Calculated properties

With r2SCAN+rVV10, we obtain for La₂GeSe (P4/mmm, tetragonal) a free-carrier plasma frequency of 2.31 eV, a root mean square (RMS) electron velocity on the Fermi surface of 5.10 ×10⁵ m/s, a product of electrical resistivity ρ and carrier mean free path λ of 49.6 ×10⁻¹⁶ Ω m², a lowest free-carrier plasma energy of 2.18 eV, a largest principal value of ω_p of 2.37 eV and a ρ_0λ along the best axis of 49.0 ×10⁻¹⁶ Ω m².

With DFT (r2SCAN), we obtain for Al₆PdSr (P4/mmm, tetragonal) a free-carrier plasma frequency of 5.03 eV, a root mean square (RMS) electron velocity on the Fermi surface of 8.87 ×10⁵ m/s, a product of electrical resistivity ρ and carrier mean free path λ of 17.7 ×10⁻¹⁶ Ω m², a lowest free-carrier plasma energy of 4.00 eV, a largest principal value of ω_p of 5.47 eV and a ρ_0λ along the best axis of 15.1 ×10⁻¹⁶ Ω m².

With DFT (r2SCAN), we obtain for LaSrBa₂O₄ (P2/m, monoclinic) a free-carrier plasma frequency of 3.63 eV, a root mean square (RMS) electron velocity on the Fermi surface of 6.48 ×10⁵ m/s, a product of electrical resistivity ρ and carrier mean free path λ of 24.4 ×10⁻¹⁶ Ω m², a lowest free-carrier plasma energy of 3.25 eV, a largest principal value of ω_p of 3.88 eV and a ρ_0λ along the best axis of 22.1 ×10⁻¹⁶ Ω m².

Calculations on HfSiAs (P4/nmm) with DFT (r2SCAN) yield a free-carrier plasma frequency of 5.26 eV, a root mean square (RMS) electron velocity on the Fermi surface of 8.10 ×10⁵ m/s, a product of electrical resistivity ρ and carrier mean free path λ of 15.0 ×10⁻¹⁶ Ω m², a lowest free-carrier plasma energy of 2.69 eV, a largest principal value of ω_p of 6.15 eV and a ρ_0λ along the best axis of 11.1 ×10⁻¹⁶ Ω m².

With DFT (r2SCAN), we obtain for IrNiY₂ (P2₁/m, monoclinic) a free-carrier plasma frequency of 3.47 eV, a root mean square (RMS) electron velocity on the Fermi surface of 4.43 ×10⁵ m/s, a product of electrical resistivity ρ and carrier mean free path λ of 19.2 ×10⁻¹⁶ Ω m², a lowest free-carrier plasma energy of 2.75 eV, a largest principal value of ω_p of 3.78 eV and a ρ_0λ along the best axis of 16.2 ×10⁻¹⁶ Ω m².

Calculations on Zn₄Cu₃Ru (P4/mmm, tetragonal) with DFT (r2SCAN) yield a free-carrier plasma frequency of 4.77 eV, a root mean square (RMS) electron velocity on the Fermi surface of 5.51 ×10⁵ m/s, a product of electrical resistivity ρ and carrier mean free path λ of 13.2 ×10⁻¹⁶ Ω m², a lowest free-carrier plasma energy of 4.56 eV, a largest principal value of ω_p of 4.87 eV and a ρ_0λ along the best axis of 13.0 ×10⁻¹⁶ Ω m².

With DFT (r2SCAN), we obtain for GaNiU (P6̄2m, hexagonal) a free-carrier plasma frequency of 1.63 eV, a root mean square (RMS) electron velocity on the Fermi surface of 1.94 ×10⁵ m/s, a product of electrical resistivity ρ and carrier mean free path λ of 38.6 ×10⁻¹⁶ Ω m², a lowest free-carrier plasma energy of 1.39 eV, a largest principal value of ω_p of 2.01 eV and a ρ_0λ along the best axis of 22.6 ×10⁻¹⁶ Ω m².

Calculations on Pd₂Mg₃ (R3̄, rhombohedral) with DFT (r2SCAN) yield a free-carrier plasma frequency of 5.43 eV, a root mean square (RMS) electron velocity on the Fermi surface of 7.71 ×10⁵ m/s, a product of electrical resistivity ρ and carrier mean free path λ of 13.7 ×10⁻¹⁶ Ω m², a lowest free-carrier plasma energy of 5.20 eV, a largest principal value of ω_p of 5.85 eV and a ρ_0λ along the best axis of 12.4 ×10⁻¹⁶ Ω m².

With DFT (r2SCAN), we obtain for SnGaBa (P6̄m2, hexagonal) a free-carrier plasma frequency of 3.87 eV, a root mean square (RMS) electron velocity on the Fermi surface of 6.43 ×10⁵ m/s, a product of electrical resistivity ρ and carrier mean free path λ of 22.0 ×10⁻¹⁶ Ω m², a lowest free-carrier plasma energy of 2.35 eV, a largest principal value of ω_p of 4.44 eV and a ρ_0λ along the best axis of 17.3 ×10⁻¹⁶ Ω m².

With DFT (r2SCAN), we obtain for Sc₇SbS₅ (Cmcm, orthorhombic) a free-carrier plasma frequency of 2.32 eV, a root mean square (RMS) electron velocity on the Fermi surface of 2.42 ×10⁵ m/s, a product of electrical resistivity ρ and carrier mean free path λ of 24.0 ×10⁻¹⁶ Ω m², a lowest free-carrier plasma energy of 1.93 eV, a largest principal value of ω_p of 2.57 eV and a ρ_0λ along the best axis of 19.2 ×10⁻¹⁶ Ω m².

Calculations on Zn₂CuPd₈ (C2/m, monoclinic) with DFT (r2SCAN) yield a free-carrier plasma frequency of 3.90 eV, a root mean square (RMS) electron velocity on the Fermi surface of 3.40 ×10⁵ m/s, a product of electrical resistivity ρ and carrier mean free path λ of 14.1 ×10⁻¹⁶ Ω m², a lowest free-carrier plasma energy of 3.51 eV, a largest principal value of ω_p of 4.34 eV and a ρ_0λ along the best axis of 13.0 ×10⁻¹⁶ Ω m².

Calculations on In₃Fe₂Zr₃ (P6̄2m, hexagonal) with DFT (r2SCAN) yield a free-carrier plasma frequency of 3.03 eV, a root mean square (RMS) electron velocity on the Fermi surface of 4.31 ×10⁵ m/s, a product of electrical resistivity ρ and carrier mean free path λ of 24.3 ×10⁻¹⁶ Ω m², a lowest free-carrier plasma energy of 2.19 eV, a largest principal value of ω_p of 4.23 eV and a ρ_0λ along the best axis of 13.1 ×10⁻¹⁶ Ω m².